Calculated properties

TlMn3(BO3)4 (C2) | r2SCAN+U | m_e* (DOS) 0.63 mₑ | effective density of states in the conduction band at 300 K 1.3e+19 cm⁻³ | separation between the lowest conduction band and the next one of the same spin 0.45 eV | energy separation to the opposite-spin conduction band minimum 0.04 eV | m_h 2.9 mₑ | hole DOS mass m_dh 2.7 mₑ